DFT results

We ran r2SCAN meta-GGA on Na2YScS4 (space group P2/m) and found that its Sc–S nearest-neighbor distance is 2.62 Å, its Y–S nearest-neighbor distance is 2.72 Å and its Na–S nearest-neighbor distance is 2.85 Å.